First-principles data

Compound  Space group  System  Theory  Result
GeAsSe  -  2D sheet, uniaxial strain ε_yy = -1%, y in-plane and ⊥ shortest lattice vector  PBE  electron affinity 3.87 eV
ordered In0.5Al0.5P  P-4m2  ε_biax = +1.6% in the (001) plane  PBE  E_strained − E_unstrained 3.621 meV atom⁻¹; mean in-plane stress (negative in compression) 1.605 GPa